Computed values

Crystal  Case  Theory  Remark  Result
6-atom Fe cluster on the Co(0001) surface  most stable cluster geometry obtained, surface reaction not included  RPBE  the same calculation in r2SCAN+rVV10 missed its lab check  binding energy per atom against isolated adatoms (positive if bound) 0.31 eV; energy to detach one atom as an isolated adatom 0.43 eV; energy per atom relative to the bulk metal 0.53 eV; binding energy per atom against free atoms (positive if bound) 3.74 eV; energy to split into adsorbed clusters of 4 and 2 atoms 0.76 eV; energy to split into adsorbed clusters of 3 and 3 atoms 0.71 eV
cluster of 6 Cu atoms on the 2×1-reconstructed Si(100) surface with one Cl adsorbed on each dimer atom  most stable cluster geometry obtained, surface reaction not included  PBEsol  the same calculation in r2SCAN+rVV10 missed its lab check; an atom lies within the surface; includes the cost of raising sunken adatoms to the surface; a larger cell may hold a lower, longer shape; rests on an intact structure that is metastable against reacting with the surface  binding energy per atom against isolated adatoms (positive if bound) 0.38 eV; energy to detach one atom as an isolated adatom 0.44 eV